Computed values

Compound  Symmetry  System  Method  Enthalpy of solution of Ru substituting for Os [eV]  Enthalpy of solution of Ru substituting for Os at the solubility limit [eV]  Relaxation volume of Ru on the Os site [Å³]
Os2B3  P63/mmc  dilute Ru solute  DFT (r2SCAN)  -0.90  -0.05  -0.6